Computed values

With PBEsol on HSE06 geometries, we obtain for Al at the Ga position complexed with a Ga monovacancy in wurtzite GaN (charge -1, spin 1, about C1 symmetry, nucleus: N with 3 Ga at 1.92 to 1.93 Å, with the most spin, mean of 2 alike) an isotropic hyperfine parameter A_iso of ¹⁴N of 12.4 MHz, an axial part b of the ¹⁴N hyperfine interaction (A∥ = a_iso + 2b) of 14.5 MHz, a ¹⁴N NQCC of 2.36 MHz and a ∫(ρ↑ − ρ↓) dV over the atom's Voronoi cell of 0.640 electrons. Calculations on a Si monovacancy in beta-Si₃N₄ (charge -3, spin 1/2, about Cs symmetry, nucleus: N with 3 Si at 1.72 to 1.78 Å, 2.83 Å from the atom with the most spin) with HSE06 yield an isotropic hyperfine parameter A_iso of ¹⁴N of 3.66 MHz, an axial part b of the ¹⁴N hyperfine interaction (A∥ = a_iso + 2b) of 0.82 MHz, a ¹⁴N NQCC of -2.75 MHz, an asymmetry of the EFG tensor of 0.04, a ∫(ρ↑ − ρ↓) dV over the atom's Voronoi cell of 0.013 electrons and a local s-channel spin population (PAW-sphere projection) of 0.001 electrons. With PBEsol on HSE06 geometries, we obtain for C at the N position in 2H-AlN (charge +2, spin 1/2, about Cs symmetry, nucleus: N with 4 Al at 1.84 to 1.91 Å, 3.16 Å from the atom with the most spin, mean of 2 alike) (remark: this charge is never the stable one; the ground state is unsure) an isotropic hyperfine parameter A_iso of ¹⁴N of 4.69 MHz, an axial part b of the ¹⁴N hyperfine interaction (A∥ = a_iso + 2b) of 2.53 MHz and a ∫(ρ↑ − ρ↓) dV over the atom's Voronoi cell of 0.048 electrons. Calculations on N at the O position in hafnium zirconium oxide (HfZrO₄) (Pc, No. 7) (polar orthorhombic phase, Hf and Zr in alternate (001) planes, charge 0, spin 1/2, on the O site with 2 Hf and 1 Zr at a mean 2.11 Å, about C1 symmetry, nucleus: N with 2 Hf at 2.10 to 2.18 Å and 1 Zr at 2.20 Å, part of the defect and with the most spin) with PBEsol on HSE06 geometries (remark: this charge is never the stable one) yield an isotropic hyperfine parameter A_iso of ¹⁴N of 15.0 MHz, an axial part b of the ¹⁴N hyperfine interaction (A∥ = a_iso + 2b) of 33.0 MHz, a ¹⁴N NQCC of 5.62 MHz and a ∫(ρ↑ − ρ↓) dV over the atom's Voronoi cell of 0.755 electrons. Calculations on a substitutional Au atom complexed with a substitutional N atom in diamond cubic Si (charge 0, spin 1, about C3v symmetry, nucleus: N with 3 Si at 1.85 Å, part of the defect, 2.97 Å from the atom with the most spin) with DD-PBE0 on HSE06 geometries (remark: the ground state is unsure) yield an isotropic hyperfine parameter A_iso of ¹⁴N of 0.10 MHz, an axial part b of the ¹⁴N hyperfine interaction (A∥ = a_iso + 2b) of -0.17 MHz, a ¹⁴N NQCC of -2.97 MHz and a ∫(ρ↑ − ρ↓) dV over the atom's Voronoi cell of 0.014 electrons. Calculations on C at the N position complexed with an O monovacancy in sinoite (Si₂N₂O) (charge 0, spin 1/2, about C1 symmetry, nucleus: N with 3 Si at 1.72 to 1.73 Å, 2.8 Å from the atom with the most spin) with r2SCAN on HSE06 geometries (remark: in a test radical the isotropic part was over 25% off the all-electron value) yield an isotropic hyperfine parameter A_iso of ¹⁴N of 8.84 MHz and an axial part b of the ¹⁴N hyperfine interaction (A∥ = a_iso + 2b) of 2.17 MHz. With PBEsol on HSE06 geometries, we obtain for N at the O position in cubic Y₂O₃ (charge +3, spin 1, about C1 symmetry, nucleus: N with 1 O at 1.26 Å and 3 Y at 2.45 to 2.72 Å, part of the defect and with the most spin) (remark: this charge is never the stable one) an isotropic hyperfine parameter A_iso of ¹⁴N of 13.0 MHz, an axial part b of the ¹⁴N hyperfine interaction (A∥ = a_iso + 2b) of -16.0 MHz, a ¹⁴N NQCC of 2.23 MHz and a ∫(ρ↑ − ρ↓) dV over the atom's Voronoi cell of 1.192 electrons. Calculations on a substitutional N atom complexed with a H interstitial defect in C (Fd3̄m, No. 227) (charge +1, spin 1/2, about C3v symmetry, nucleus: N with 1 H at 1.07 Å and 3 C at 1.49 Å, part of the defect, 2.27 Å from the atom with the most spin) with HSE06 yield an isotropic hyperfine parameter A_iso of ¹⁴N of 57.6 MHz, an axial part b of the ¹⁴N hyperfine interaction (A∥ = a_iso + 2b) of 15.9 MHz, a ¹⁴N NQCC of -2.62 MHz, an asymmetry of the EFG tensor of 0.00, a ∫(ρ↑ − ρ↓) dV over the atom's Voronoi cell of 0.229 electrons and a local s-channel spin population (PAW-sphere projection) of 0.021 electrons. Calculations on F at the O position complexed with N at the O position in monoclinic HfO₂ (P2₁/c, No. 14) (charge +1, spin 1/2, on the O site with 3 Hf at a mean 2.08 Å and the O site with 3 Hf at a mean 2.08 Å, about C1 symmetry, nucleus: N with 3 Hf at 2.10 to 2.18 Å, part of the defect and with the most spin) with PBEsol on HSE06 geometries (remark: this charge is never the stable one) yield an isotropic hyperfine parameter A_iso of ¹⁴N of 13.1 MHz, an axial part b of the ¹⁴N hyperfine interaction (A∥ = a_iso + 2b) of 32.2 MHz, a ¹⁴N NQCC of 6.19 MHz and a ∫(ρ↑ − ρ↓) dV over the atom's Voronoi cell of 0.756 electrons. Calculations on a boron–nitrogen divacancy in BN (F4̄3m, No. 216) (charge -1, spin 1/2, about Cs symmetry, nucleus: N with 3 B at 1.47 to 1.49 Å, 2.74 Å from the atom with the most spin, mean of 2 alike) with DD-PBE0 on HSE06 geometries yield an isotropic hyperfine parameter A_iso of ¹⁴N of 12.6 MHz, an axial part b of the ¹⁴N hyperfine interaction (A∥ = a_iso + 2b) of 5.46 MHz, a ¹⁴N NQCC of -2.33 MHz and a ∫(ρ↑ − ρ↓) dV over the atom's Voronoi cell of 0.097 electrons. Calculations on C at the O position complexed with N at the O position in alpha-Al₂O₃ (charge +2, spin 1/2, about C1 symmetry, nucleus: N with 1 C at 1.41 Å and 4 Al at 1.92 to 2.25 Å, part of the defect, 1.41 Å from the atom with the most spin) with PBEsol on HSE06 geometries yield an isotropic hyperfine parameter A_iso of ¹⁴N of -0.11 MHz, an axial part b of the ¹⁴N hyperfine interaction (A∥ = a_iso + 2b) of 7.61 MHz, a ¹⁴N NQCC of 2.54 MHz and a ∫(ρ↑ − ρ↓) dV over the atom's Voronoi cell of 0.144 electrons.